Computed values

According to r2SCAN+rVV10, LiCu2Bi9 [P3m1] has a density of 9.30 g/cm³, a cohesive energy of 2.70 eV/atom and a states at Fermi level of 0.159 per eV per atom.